First-principles data

[r2SCAN+U] InFeO3 (P63/mmc, No. 194): largest atomic moment = 3.82 μB, magnetisation = 0.00 T, lead of parallel spins over the best other order = -200 meV per magnetic atom
[DFT (r2SCAN)] Zn5AgC3 (P1, No. 1): density = 6.46 g/cm³, energy above competing phases = 30 meV/atom, cohesive energy = 3.67 eV/atom, states at Fermi level = 0.15 per eV per atom
[r2SCAN+U+rVV10] bismuth scandate (BiScO3) (P21/c, No. 14), nonmagnetic calculation: density = 7.45 g/cm³
[r2SCAN+rVV10] Ca2SBr2 (R-3m, No. 166): magnetic moment = 0.00 μB/atom
[r2SCAN+rVV10] SnAl4Cd2GeAs8 (P-42m, No. 111): bulk modulus = 69 GPa
[hybrid DFT (HSE06)] TcV2O7 (Pa-3, No. 205): magnetic moment = 0.00 μB/atom
[r2SCAN+DMFT at 600 K with a fixed double counting] AlFe4GeSi3 (P4mm, No. 99), double counting: fixed, bands: r2scan, kelvin: 600: magnetic ions' share of the states at the poorer edge of the gap by DMFT, taken as 0 if there is no gap or a wide band sets it = 0.00 %
[DFT (r2SCAN)] GaMn2SrAsO3 (I4mm, No. 107): largest atomic moment = 3.89 μB, magnetisation = 0.00 T, lead of parallel spins over the best other order = -164 meV per magnetic atom
[hybrid DFT (HSE06)] tetragonal tungsten bronze Nb5TbK2O15 (remark: 4f levels left out): computed band gap = 3.35 eV
[DFT (r2SCAN)] Fe4V9B2 (Cmmm, No. 65): density = 6.63 g/cm³, energy above competing phases = 40 meV/atom, cohesive energy = 5.16 eV/atom, states at Fermi level = 0.70 per eV per atom
[r2SCAN+rVV10] SnRh2ZnO6 (Cm, No. 8): density = 7.15 g/cm³, energy above competing phases = 48 meV/atom, cohesive energy = 4.75 eV/atom
[r2SCAN+U] NiCu2O3 (C2, No. 5): volume = 9.7 Å³/atom
[r2SCAN+U] FeLi2O3 (C2/c, No. 15): largest atomic moment = 3.41 μB, magnetisation = 0.00 T, lead of parallel spins over the best other order = -15 meV per magnetic atom
[r2SCANh] Tc12TiLi8N24 (P2, No. 3): computed band gap = 0.51 eV
[DFT (r2SCAN)] AlMn3Hf2 (P63/mmc, No. 194), nonmagnetic calculation: volume = 14.4 Å³/atom
[DFT (r2SCAN)] MoLa3O6 (P-1, No. 2): density = 5.99 g/cm³, energy above competing phases = 68 meV/atom, cohesive energy = 6.67 eV/atom
[r2SCAN+rVV10] IrBiO3 (Fd-3m, No. 227): density = 11.26 g/cm³, cohesive energy = 4.76 eV/atom, states at Fermi level = 0.459 per eV per atom
[r2SCAN+rVV10] Cr6SbSe5 (P-62m), (10-10) surface: surface energy = 0.84 J/m2
[DFT (r2SCAN)] Mn4BaF11 (P21, No. 4): density = 4.21 g/cm³, energy above competing phases = 24 meV/atom, cohesive energy = 4.67 eV/atom
[r2SCAN+rVV10] Sc2FeTe4 (Pm, No. 6): largest atomic moment = 3.19 μB, magnetisation = 0.00 T, lead of parallel spins over the best other order = -64.3 meV per magnetic atom
[DFT (r2SCAN)] CuBa2Te3 (P-4m2, No. 115): formation energy = -1.26 eV/atom
[DFT (r2SCAN)] Ni4FeGeTe2 (R3m, No. 160): volume = 17.1 Å³/atom
[r2SCAN+rVV10] LiC2F14P (R3, No. 146): computed least direct gap = 8.74 eV
[DFT (r2SCAN)] SrC2 (I4/mcm): magnetic moment = 0.00 μB/atom
[r2SCAN+rVV10] NO2 (R-3), (11-23) surface (remark: perhaps lowered by a distortion): surface energy = 0.16 J/m2
[PBEsol+DMFT at 600 K with a fixed double counting] VCr3S8 (P63/mmc, No. 194), double counting: fixed, bands: pbesol, kelvin: 600: magnetic ions' share of the states at the poorer edge of the gap by DMFT, taken as 0 if there is no gap or a wide band sets it = 0.00 %
[r2SCAN+rVV10] PtMnMgCuSe4 (P3m1, No. 156): energy above competing phases = 35 meV/atom, cohesive energy = 4.03 eV/atom
[r2SCAN+U+rVV10] Fe2OAs4F25 (Pmc21, No. 26): magnetic moment = 0.00 μB/atom
[DFT (r2SCAN)] TaRh3Si (Pnma): volume = 14.0 Å³/atom
[r2SCAN+rVV10] In3Co3P4 (Im-3m, No. 229): volume = 14.9 Å³/atom
[DFT (r2SCAN)] Hg2AgPu5 (P2/m, No. 10): formation energy = -0.17 eV/atom
[the RPA on two polymorphs] silver niobate (AgNbO3) (Pm-3m, No. 221): correction by the RPA to the energy above the start = 0.0 meV per atom, energy above the start by the RPA = 0.0 meV per atom